Simulation summary

Crystal  Space group  Case  Functional  Remark  Result
amorphous Al2O3 with a surface OH density of 7.2 nm⁻²  -  surface O atom (bonded to H and 2 Al; donating an H bond to O; 2.5 Å below the adsorbate-free surface's top heavy atom) beside intact adsorbed Al(NMe2)3, adsorbed at a surface density of 0.90 × 10¹⁴ per cm²  r²SCAN+rVV10  one small patch, and a learned potential made the glass; the surface is metastable, as it has a lower form; at best metastable, as a reacted form is lower; a bond of the surface opens  length of the O–H bond 1.02 Å; smallest bonded O–Al distance 1.80 Å; largest bonded O–Al distance 1.81 Å; H···A contact length of the donated hydrogen bond (A = O) 1.57 Å
(0001) face of bare cobalt  -  ordered monolayer of the sulfonic acid C12H26O3S (R-SO3H → RSO3* + ½ H2, R = dodecyl), coverage 3.17 molecules nm⁻², 1 per surface cell  BEEF-vdW on rev-vdW-DF2 geometries  not checked against measurements  ΔE_rxn per molecule (vs uncoated surface + gas, negative if favourable) -1.79 eV; bare-surface work function Φ_0 5.14 eV
clean Si(001)-2x1, one subsurface Sb just under the site  -  reaction PH3(g) → PH2* + H* (dissociative adsorption) at the two atoms of one dimer (bare Si and bare Si), cell cross-section 2.36 nm² parallel to the surface  transition-state theory on HSE06-D3(BJ)//r²SCAN+rVV10  r2SCAN+rVV10 missed its lab check on barriers; its electronic state is in doubt  common logarithm of the barrier-crossing frequency per free site, in s⁻¹, from the gas at 1 Torr and 1000 °C 4.6; log10 k_ads→TS (k in s⁻¹) at 400 °C 6.6; log10 k_ads→TS (k in s⁻¹) at 600 °C 7.9; log10 k_ads→TS (k in s⁻¹) at 800 °C 8.8; log10 k_ads→TS (k in s⁻¹) at 1000 °C 9.4
gas-phase ion-pair formation e⁻ + SiH(NMe2) → SiH⁺ + NMe2⁻ + e⁻  -  -  ωB97M-V//ωB97X-D3(BJ)  not checked against measurements  reaction threshold energy from thermochemistry at 0 K 11.36 eV
acetone adsorbed on bare Si(100), with buckled dimers (p(2×2))  -  coverage 0.85 × 10¹⁴ cm⁻², molecular state  r²SCAN+rVV10  -  adsorbate charge state from Bader charge analysis (net charge, electron gain negative) -1.37 e; adsorption-induced vacuum level shift -0.29 eV
free-standing (112) slab of tetragonal (P42/nmc) HfO2 with 8 cation layers  -  Miller indices refer to a 3.6 × 3.6 × 5.2 Å cell, 2 O per 36 Å² cell on each surface replaced by 2 F each  one-shot HSE06 on r²SCAN+rVV10 orbitals and geometries  not checked against measurements  E(parent bulk) − E(monoclinic P21/c bulk) 155.5 meV per cation
MgO  Fm-3m  Br on O's site, charge +1, no free-carrier scattering, 1e20 defects/cm³  HSE06 (partly with r²SCAN force constants) + T-matrix and Boltzmann transport  the same calculation in r2SCAN missed its lab check on dopants that give free carriers; the defect's scattering is probably a little low  lattice thermal conductivity at room temperature with defect scattering from force-constant changes only 41.0 W m-1 K-1
c-Ge (Fd-3m) at a substitutional N doping level of 8.1×10²⁰ cm⁻³ (atomic fraction 1.85%)  -  periodically doped with neutral impurities, r2SCAN cell parameters from before doping  r²SCAN  -  direction-averaged linear strain of the lattice at zero stress -0.551 %; linear lattice strain per unit dopant concentration -6.81 Å³